Simulation summary

At the AK13 level, SrYCuS2Se (space group Cmcm) shows an electron effective mass m* of 0.85 m₀.
According to MS0, SnHg2STe2 (space group C2/m, #12) (in the SnPb2STe2 lattice) has a DOS near E_F (about ±0.4 eV) of 0.350 states/eV per atom.
According to PBE+U, BaGd2O4 (space group Pnma) has a net magnetization of 0.00 Bohr magnetons per atom.
At the r2SCAN+rVV10 level, CdGe2O2Cl2 (space group C2/m) shows an electron effective mass m* of 0.59 m₀.
At the DFT-PBEsol level, SnSi5N8 (space group I-4) shows a computed minimum direct band gap of 3.419 eV.
According to SG4, Hf2FeIn (space group P4/mmm, #123) has a compression modulus of 128 GPa.
At the DFT-r2SCAN level, copper cadmium tin selenide (space group Pmm2, #25) ([001], [010] shear strain component = +4.5%) (remark: doubtful: the gap is so narrow that the bands may be crossed or inverted) shows a computed minimum direct band gap of 0.015 eV. In experiments on unstrained Cu2CdSnSe4 (tetragonal, I-42m), the band gap is 0.89 eV.
According to PET-OMat-S (machine-learned potential), HfTiPd4 (space group Cmmm) has a V/N of 16.4 Å³ per atom.